Computed values

Compound; Space group; System; Functional; Remark; Result
ZnNiP; I4/mmm, #139; -; PET-OMat-S (machine-learned potential); -; "G_H 52.89 GPa; VRH-averaged elastic modulus E 139.0 GPa; elastic stiffness coefficient c11 188.5 GPa; elastic stiffness coefficient c12 79.66 GPa; elastic stiffness coefficient c13 84.89 GPa; elastic stiffness coefficient c33 256.2 GPa"
Sr2ZnO3; Immm; -; PBEsol; -; mean atomic volume 14.3 Å^3/atom
TiBiSe2; P-6m2, #187; -; PBEsol; without LO-TO splitting; highest Γ-point phonon frequency 345 cm-1
InAl2P2Sb; Imm2, #44; -; PBEsol; -; calculated band gap 0.24 eV
HfIrPdIn; F-43m, #216; -; HSE06; -; "elastic stiffness coefficient c44 85.58 GPa; ν_H 0.403"
SrB2PtO6; R-3; at 6 GPa; HLE16; -; "⟨ε_∞⟩ 4.367; long-wavelength refractive index n_∞ averaged over polarisation directions 2.090; birefringence Δn (n_e − n_o) -0.516"
GaNbO4; C2/m; +0.75% biaxial strain in the (001) plane; r2SCAN; -; ε_s 16.1
Sc3ZrCu2; P4/mmm, #123; -; r2SCAN; -; mean atomic volume 19.2 Å^3/atom